First-principles data

InGa2Al2As5 (Cm), Sn incorporated on the As sublattice (next to 3 Ga and 1 In), on 1 of 15 sublattice sites / PET-OMat-S (machine-learned potential) / substitution energy: 1.2 eV
Cd2HgS2Se (P3m1), In incorporated on the Hg sublattice, on 1 of 4 sublattice sites / PBE (remark: doubtful) / substitution energy: -0.5 eV